Computed values

- SiGe (F-43m) with Mg on 6.25% of the Ge sites (1.5×10²¹ cm⁻³), ordered alloy, periodic array of neutral dopants, at the undoped r2SCAN lattice, no spin-orbit coupling: LAK on r²SCAN geometries (remark: not checked against measurements) doping-induced shift of the lowest sublevel of the split valence band edge -0.719 eV, spectral weight of the lowest sublevel of the split valence band edge 24 %, doping-induced shift of the second-lowest sublevel of the split valence band edge 0.455 eV, spectral weight of the second-lowest VBM-derived level 72 %
- amorphous GeSe network, one He atom, most stable site in a single supercell, center 3.37 Å from the nearest unperturbed host atom, shortest guest–host distance d(He–Se) = 3.42 Å: PBE0-D3(BJ) on r²SCAN+rVV10 geometries (remark: not checked against measurements; a learned potential made the glass) incorporation energy E_inc (free-gas reference, negative means bound) -0.03 eV
- the aqueous cleavage of the Si-Si bond of SiH(SiH3)2-SiH3 (a cluster model of silicon) by water, 4 further explicit waters, in pure water, direct path with no adduct: ωB97M-V/SMD//B3LYP-D4 (remark: this method missed its lab check) gas-phase ΔE_el part of the activation Gibbs energy at 25 °C 155.5 kJ mol⁻¹, continuum solvation correction ΔΔG_solv to the free-energy barrier at 25 °C -60.6 kJ mol⁻¹, zero-point vibrational energy (ZPVE) contribution to the Gibbs energy of activation at 25 °C 3.0 kJ mol⁻¹, thermal enthalpy part of the Gibbs energy barrier at 25 °C -1.6 kJ mol⁻¹, entropy term (-TΔS) of the free energy barrier at 25 °C 50.6 kJ mol⁻¹
- Mg solute at the Σ9 (221)[1-10] STGB in fcc Ir, solute in place of Ir, solute density per area 2.25 nm⁻²: LAK + Landauer transport (remark: the same calculation in r2SCAN missed its lab check on pure metals' clean boundaries; may not be converged) additional specific resistance due to the solute 0.176 fΩ m², areal resistance 0.851 fΩ m², average probability of electron reflection 62.1 %, ballistic Landauer conductance per unit area 0.7301 ×10¹⁵ S/m²
- β-Si3N4 (P63/m), interstitial H next to interstitial H, net spin 0 μB at charge +2 and 1 μB at charge +1: HSE06 + one-dimensional multiphonon theory (remark: one charge is never the lowest (negative U); the pair isn't bound at some charges; one vibration describes it poorly; from an extrapolated curve; other routes probably dominate; such values missed their lab check badly, and real capture can be far faster) electron capture cross-section σ_n at 300 K via direct multiphonon emission, defect charge q = +2 before capture 6.3e-15 cm², electron capture cross-section σ_n at 150 K via direct multiphonon emission, defect charge q = +2 before capture 1.3e-14 cm², electron capture cross-section σ_n at 450 K via direct multiphonon emission, defect charge q = +2 before capture 4.1e-15 cm², electron capture coefficient C_n at 300 K by direct multiphonon capture, initial charge state +2 8.7e-08 cm³/s, thermal activation energy of σ_n near 300 K, electron capture at q = +2 -0.03 eV
- polar Pca2_1 Hf0.5Zr0.5O2(001) slab between the (110) faces of two molybdenum electrodes shorted together, 8 cation planes thick, ordered alloy, bcc Mo strained to fit the film, single domain, polarization counted from cubic fluorite, with Sn in place of all the outermost cations at its top interface, polarized away from the top interface: r²SCAN+rVV10 (remark: the same calculation in HSE06 missed its lab check; an interface reacted) electron barrier height for polarization directed away from the interface 2.38 eV, electron barrier Φ_e at the interface with positive bound polarization charge 1.50 eV, E_F − E_V at the interface that the polarisation points away from 2.21 eV, hole barrier height for polarization directed toward the interface 3.10 eV
- polar orthorhombic hafnium oxide (Pca21, #29), complex formed by F replacing O and F replacing O (F_O–F_O), charge -1, spin 1/2, on the O site with 3 Hf at a mean 2.10 Å and the O site with 4 Hf at a mean 2.18 Å, about C1 symmetry, nucleus: Hf with 5 O at 2.10 to 2.21 Å and 2 F at 2.12 to 2.20 Å, 3.44 Å from the atom with the most spin: HSE06 (remark: hardly checked against measurements for such a metal; this charge is never the stable one; the electron may be partly the host's own; the orbital term is left out, and may be large; the isotropic part lacks core polarization) ¹⁷⁷Hf HFC principal value A_ii (lowest in magnitude) 37.3 MHz, ¹⁷⁷Hf A-tensor eigenvalue of intermediate magnitude 46.9 MHz, principal component of A(¹⁷⁷Hf) with the largest absolute value 55.5 MHz
- the aqueous cleavage of the Sn-O bond of Sn(OH)3-OSn(OH)3 (a cluster model of SnO2) by F⁻, 4 further explicit waters, etchant at 1 mol/L, a path on which the metal first binds the new group: r²SCAN-D4/SMD//B3LYP-D4 (remark: this method missed its lab check; the metal has fewer neighbors than in many solids, so may react far more easily than its film; the metal may hold too few waters; ωB97M-V's barriers on metals are below measured ones; forms with a further bridge, which can be much lower, were left out) activation free energy at 25 °C (largest rise from the reactants or any earlier minimum) 56.1 kJ mol⁻¹, log10 of the per-bond transition state theory rate in s⁻¹ at 25 °C in 1 M etchant 3.0
- Ru substituting for Si at the coincidence interface of C54 TiSi2(001) with Ru(0001), one impurity atom per 0.79 nm², supercell of 1:3 surface unit cells, 29.9° in-plane rotation, 2% and 1.4% strain applied to ruthenium, indexed with a < b < c: r2SCAN (remark: not checked against measurements; an idealized interface, with no sites tried inside the Ru; the conductor would break within itself first) ΔE_FS of a substitutional solute, bulk TiSi2 site to TiSi2 fracture surface (negative if bound) -1.97 eV
- gas-phase dissociative electron attachment e⁻ + Zr(NHMe)(NMe2)3 → Zr(NHMe)(NMe2)2⁻ (rearranged) + NMe2: B2GP-PLYP-D3(BJ)//ωB97X-D3(BJ) (remark: not checked against measurements) thermochemical reaction threshold ΔE(0 K) 3.67 eV
- amorphous InGaZnO_x (In/Ga/Zn molar ratio 2/1/2), O atom (bonded to 2 In, 1 Ga and 1 Zn; 3.19 Å from the defect) at an O vacancy holding one H (charge +1; as H on metal; the missing O was bonded to 1 In, 1 Ga and 1 Zn; nearest metals Ga at 1.9 Å, Zn at 2.2 Å, Zn at 2.7 Å, In at 3.0 Å and Ga at 3.7 Å): r2SCAN (remark: such values missed their lab check; a learned potential made the glass) electric quadrupole coupling constant C_Q of the O-17 nucleus -2.34 MHz, quadrupolar asymmetry parameter η_Q 0.69
- alpha-quartz silica, complex formed by Mg replacing Si and H in an interstitial position (Mg_Si–H_i), charge-state-specific ground-state geometry: r2SCAN (remark: the supercell may bias an open shell's anisotropy; not checked against measurements) minimum principal component of the elastic dipole tensor for q = 0 (positive = expansive) 0.0 eV, intermediate eigenvalue of the elastic dipole tensor in charge state 0 (positive for lattice expansion) 5.0 eV, highest principal component of the elastic dipole tensor, P_max (charge state 0, positive for expansion of the host) 10.7 eV
- w-aluminum nitride, Pt replacing Al (Pt_Al), total magnetization (μB): 1 for q = -2, 0 for q = -3: r2SCAN (remark: such values missed their lab check) free-to-bound emission linewidth at 0 K (hole capture in charge state -3) 0.40 eV
- one F atom on free-standing graphene with a Stone-Wales defect: transition-state theory on rev-vdW-DF2 on r²SCAN+rVV10 geometries (remark: not checked against measurements; bonds of the sheet break open; the atom probably desorbs more easily than it passes; rough, by a factor of ten or more; no tunnelling) decadic logarithm of the rate coefficient in s⁻¹ for surmounting the through-sheet barrier from the landing site at 25 °C -83.5, decadic logarithm of the rate coefficient in s⁻¹ for surmounting the through-sheet barrier from the landing site at 400 °C -30.1
- Ge(111) with one H bonded to every outermost Ge atom, etch step (*Ge)3GeI + I2(g) → (*Ge)2GeI2 + *GeI (I2 breaking the Ge-Ge back bond), simulation cell with a 1.25 nm² cross-section parallel to the surface: rev-vdW-DF2//r²SCAN+rVV10 (remark: not checked against measurements; a ligand bridges two atoms, which the equation doesn't show; other bonds change too) ΔE from the separated reactants to the product 1.05 eV
- aqueous cleavage of the Si-H bond of SiH3-H by HF2⁻ with NH4⁺, explicit solvation by 3 extra waters, 1 molar etchant in preassociated form, associative channel: LC-ωPBE-D3(BJ)/SMD//B3LYP-D4 (remark: this method missed its lab check; the change with temperature is unreliable) common logarithm of the transition-state theory (TST) rate per bond per second with 1 molar pre-associated etchant at 80 °C 0.8
- In-Zn-O in the amorphous phase (In:Zn at. ratio 1:3), O atom (bonded to 1 In and 3 Zn at 1.94 to 2.16 Å), non-defective cell, melt-quench realization 6: r2SCAN (remark: such values missed their lab check; a learned potential made the glass) electric quadrupole coupling constant C_Q of the O-17 nucleus -1.54 MHz, quadrupolar asymmetry parameter η_Q 0.63
- bare (0001)-oriented slab of hexagonal La2O3, N atom (bonded to 2 C and Hf) of intact adsorbed Hf(NMe2)4, coverage 0.83 × 10¹⁴ cm⁻²: PBEsol ΔSCF on r²SCAN+rVV10 geometries (remark: its lab check passed, but had no case like this; a little less sure, as it converged slowly) N 1s core ionization energy (relative to the vacuum level of the surface with no adsorbate, calibrated using one experimental peak) 401.92 eV
- cubic BN (F-43m) with Sn on 3.12% of the B sites (2.7×10²¹ cm⁻³), periodic array of neutral dopants, at the undoped r2SCAN lattice, no spin-orbit coupling: r2SCAN (remark: not checked against measurements) carrier group velocity at the Fermi surface divided by that of the pristine host band, corrected for the array's zone folding 0.91, retained spectral weight (unfolded band, Fermi surface) 88 %, Sn band character at E_F 9.8 %, pre-doping band weight on the replaced atom at E_F 1.9 %
- reaction Sc(acac)3* → Sc(CH3C(O)CHC(CH2)O)(acac)2* + H* on Sc/Si-terminated ScSi(010) (axes c < a < b), acac: acetylacetonate: harmonic transition-state theory on optB88-vdW//rev-vdW-DF2 (remark: the same calculation in rev-vdW-DF2 missed its lab check on barriers) log10(k_1/s⁻¹), forward step, T = 200 °C 6.6, log10(k_1/s⁻¹), forward step, T = 300 °C 7.7, log10(k_1/s⁻¹), forward step, T = 400 °C 8.6, log10(k_rev/s⁻¹) at 300 °C, per site at unit coverages 2.9, common logarithm of the reaction probability per molecule striking the surface from the gas at 300 °C 0.0
- rhodium (Fm-3m, #225), uniaxial strain ⊥ (110), zero transverse strain: r2SCAN (remark: run without spin, though a magnetic state lies lower at the highest stress) strain energy at 1.2% tensile strain 3.0 meV atom⁻¹, strain energy at 3% tensile strain 18.0 meV atom⁻¹, strain energy at 6% tensile strain 65.0 meV atom⁻¹, strain energy at 9% tensile strain 131.3 meV atom⁻¹
- reaction Al(CH3CH(CH2)CH3)2(MeCp)* → Al(CH3CH(CH2)CH3)(MeCp)* + CH3CH(CH2)CH3* on Al-terminated D023-ZrAl3(110): rev-vdW-DF2 (remark: this method missed its lab check) activation energy (E_a) relative to the adsorbed reactant state 0.06 eV, apparent activation barrier, referenced to the gas-phase reactant -1.29 eV
- bare wurtzite ZnO(10-10), ligand transfer O* + GeF4 → O-GeF3* + F*, which hands F to a top Zn atom (originally bonded to 3 O), 1.34 nm² cell: r²SCAN+rVV10 (remark: not checked against measurements) binding energy of the reactant on the surface before reaction (negative if bound) -2.58 eV, ΔE from the separated reactants to the product -2.31 eV
- bond cleavage in Si2Cl6* giving SiCl2SiCl3* + Cl* on Si-terminated C54-TiSi2(111) after preadsorption of 13.2 F atoms nm⁻², 1.36 nm² of surface per periodic cell: optB88-vdW//rev-vdW-DF2 (remark: the same calculation in rev-vdW-DF2 missed its lab check on clean surfaces' barriers; the surface itself rearranges; the layer rearranges into a lower form than its reference; the layer has a lower arrangement that the search missed; counts from the reactant's rearranged layer; the top may be too high, as its layer is in a higher form than the reactant's; the search may have missed a lower arrangement of the layer; may include a further rebuilding of the surface; the layer is metastable; the barrier may be too low, as DFT didn't follow the whole path) activation energy (E_a) relative to the adsorbed reactant state 1.24 eV
- Pb-doped CaTiO3 perovskite (1 Pb replacing Ca per 8 f.u.), no residual stress, S.G. Pm, a ≤ b ≤ c in the pseudocubic frame: r²SCAN+rVV10 (remark: not checked against measurements; the perovskite cell's tilts and polarity may come from its cation order) mean octahedron–anion–octahedron bond angle 156.0 °, greatest deviation of any interaxial angle from 90° 0.7 °
- WO2(ads) on Si-terminated t-WSi2(112) with preadsorbed Si (16.9 nm⁻²), 1.24 nm² of surface per periodic cell: rev-vdW-DF2 (remark: the surface itself rearranges; an adsorbed state may be short-lived; the layer has a lower arrangement that the search missed) nearest-neighbour W_ads–Si_surf distance 2.45 Å, shortest bond from adsorbate W to surface W 3.38 Å, nearest-neighbour O_ads–Si_surf distance 1.63 Å, d_max(W-O) within the adsorbate 2.33 Å
- intermediate of the gas-phase ligand exchange ScCp2Cl + Zn(C2H5)2 → Sc(C2H5)Cp2 + Zn(C2H5)Cl, singlet, containing both reactant and product bonds, off the reaction pathway: ωB97X-D3(BJ) entropy minus the summed entropies of the isolated reactants, all at 1 bar and 298 K -213.6 J/(mol K), total Hirshfeld charge of the reactant 1 fragment -0.02 e
- a single C adatom on bare CoSi2(111), ending in a Si-Co-Si trilayer: RPBE (remark: not checked against measurements) adatom adsorption energy, E_ads = E(slab+atom) − E(slab) − E(atom) -5.814 eV
- N on O's site with added H near the interface of amorphous Al2O3 on β-Ga2O3(-201), 3.3 Å into the β-Ga2O3 from interface 1: HSE06 (remark: one site in one model; the passivant doesn't stay bonded at the defect) integrated spin density in charge state +1 1 Bohr magnetons, max. Hirshfeld spin per atom (N, q = +1) 0.78 Bohr magnetons
- monoclinic zirconia, complex formed by Sr replacing Zr and H in an interstitial position (Sr_Zr–H_i), charge-state-specific ground-state geometry: r2SCAN (remark: the pair may not be bound; not checked against measurements) (−1/−3) charge transition level above the VBM 3.54 eV, pressure coefficient of the energy separation from the VBM up to the (-1/-3) level 2 meV/GPa, ∂(E_CBM − ε(-1/-3))/∂P -1 meV/GPa
- zinc-blende gallium phosphide, Nb replacing Ga (Nb_Ga), total magnetization (μB): 1 for q = +1, 2 for q = 0: HSE06 + one-dimensional multiphonon theory (remark: from an extrapolated curve; other routes probably dominate; such values missed their lab check badly, and real capture can be far faster) direct NMP hole capture cross section, 300 K, charge state 0 4e-21 cm², direct NMP hole capture cross section, 150 K, charge state 0 6.7e-22 cm², direct NMP hole capture cross section, 450 K, charge state 0 1.7e-20 cm², direct multiphonon rate coefficient for hole capture at T = 300 K into the defect with initial charge q = 0 5.7e-14 cm³/s, thermal activation energy of σ_p near 300 K, hole capture by the defect in charge state 0 0.09 eV
- rupture of the Si–N linkage upon HF2⁻ attack on SiF3–N(SiH3)2 (a molecular model of silicon nitride) in aqueous media, 6 additional explicit water molecules, 1 M etchant, associative mechanism: r²SCAN-D4/SMD//B3LYP-D4 (remark: this method missed its lab check; the change with temperature is unreliable; rough, as its top isn't a saddle; ωB97M-V's Si-N barriers are far below those from measured etch rates) log10 of the per-bond transition state theory rate in s⁻¹ at 80 °C in 1 M etchant 5.6